formula & symmetry & system & method & remark & result \\
\hline
InPd2Au & I4/mmm & - & DFT-r2SCAN & doubtful & mean Fermi velocity 10.29 10⁵ m/s \\
CdSbP & P3m1 & - & optB88-vdW & doubtful & mean Fermi velocity 7.295 10⁵ m/s \\
AgInTe2 (silver indium ditelluride) & R-3m & - & DFT-r2SCAN & - & mean Fermi velocity 5.861 10⁵ m/s \\
L12 Ni3Ge & - & - & DFT (LDA) & - & mean Fermi velocity 1.488 10⁵ m/s \\
omega-phase titanium & - & -1.2% [1-100] uniaxial strain & DFT-HSE06 & - & mean Fermi velocity 2.210 10⁵ m/s; energy relative to the unstrained cell 1.507 meV/atom; uniaxial stress, positive in tension -2.249 GPa \\
AlCu2Ta & P4/mmm & using the TaRh2Al cell parameters & DFT (LDA) & doubtful & mean Fermi velocity 5.734 10⁵ m/s \\
CuAu2Mo & P4/mmm & - & AM05 & doubtful & mean Fermi velocity 4.435 10⁵ m/s \\
SrYAg2 & P4/mmm & - & MS-B86bl & - & mean Fermi velocity 4.529 10⁵ m/s \\
LaAlSi & P-6m2 & - & DFT-HSE06 & doubtful & mean Fermi velocity 4.399 10⁵ m/s \\
GaAuNi2 & P4/mmm & - & OFR2 & - & mean Fermi velocity 2.041 10⁵ m/s \\
ZrAg & P-3m1 & - & TM & doubtful & mean Fermi velocity 2.879 10⁵ m/s \\
MgTiPt2 & P4/mmm & - & DFT-PBEsol & doubtful & mean Fermi velocity 4.094 10⁵ m/s \\
Pt2NbZn & P4/mmm & - & DFT-r2SCAN & doubtful & mean Fermi velocity 6.308 10⁵ m/s \\
hcp elemental cadmium & P63/mmc & -2.25% [11-20] uniaxial strain & rSCAN & doubtful & mean Fermi velocity 14.12 10⁵ m/s; energy relative to the unstrained cell 3.234 meV/atom \\
AlMn2Ge & I4mm & -1% [110] uniaxial strain & DFT-PBEsol & - & mean Fermi velocity 2.067 10⁵ m/s; energy relative to the unstrained cell 1.049 meV/atom; uniaxial stress, positive in tension -2.567 GPa \\
Ta2WTi & Fm-3m & on the lattice of Ta2WRu & DFT-PBEsol & doubtful & mean Fermi velocity 4.995 10⁵ m/s \\